Simulation summary

[GW (G0W0@r²SCAN)] Rb2LiAlAs2 (Ibam, no. 72), start: r²SCAN: computed E_gap = 2.94 eV
[r²SCAN+rVV10] K3InAs2 (Ibam, no. 72): computed E_gap = 0.96 eV
[band alignment in G0W0 (on r²SCAN's bands)] CsNbOF4 (C2), (100) surface: ionization energy (G0W0) = 10.63 eV, depth of the G0W0 conduction band minimum below the vacuum level at the most stable surface = 2.65 eV
[r²SCAN+U+rVV10] YWMoO6 (Pna2_1, no. 33): density ρ = 7.05 g/cm³